First-principles data

Calculations on the (100) surface plane of GaSn<sub>7</sub> (space group P-43m, No. 215) with r2SCAN yield a surface energy of 0.68 J/m².